First-principles data

Within r2SCAN, Cr2MnRu (space group P4mm) is found to have an interband ε2 (0.5 eV) of 46, an interband ε2 (0.75 eV) of 44, an interband ε2 (1 eV) of 34, an interband ε2 (1.25 eV) of 28, an interband ε2 (1.5 eV) of 29 and an interband ε2 (2 eV) of 26.